First-principles data

formula & space group & method & result \\
\hline
Mg₆FeGe₂ & P-62m & DFT (PBEsol) & density of electronic states g(E) within roughly 0.2 eV on either side of the Fermi level 0.438 states/eV per atom; electron spin polarization in an energy window around E_F -13.61 %; G_H 31.34 GPa; Hill Young's modulus E_H 79.27 GPa; elastic stiffness coefficient c11 120.2 GPa; elastic stiffness coefficient c12 34.80 GPa \\
Mo₇Cu & P4/mmm & DFT-LDA & density of electronic states g(E) within roughly 0.2 eV on either side of the Fermi level 0.883 states/eV per atom \\